Calculations on substitutional Ni on the Co site in CoNbRu5Ta in #123 (on 1 of 4 sublattice sites) with HISS yield a density of states within about 0.4 eV of the Fermi energy of 0.762 states/eV per atom.
With AM05, we obtain for substitutional Pb on the Mg site in Mg2Pd3Sn3 in #193 (on 1 of 8 sublattice sites) a density of states within about 0.4 eV of the Fermi energy of 0.354 states/eV per atom.
With r²SCAN+SOC, we obtain for substitutional Pb on the Sn site in CaLaPt4Sn2 in #187 (on 1 of 8 sublattice sites) a density of states within about 0.4 eV of the Fermi energy of 0.483 states/eV per atom.
Calculations on substitutional F on the O site in Hf3O in #182 (on 1 of 6 sublattice sites) with r2SCAN yield a density of states within about 0.4 eV of the Fermi energy of 0.493 states/eV per atom.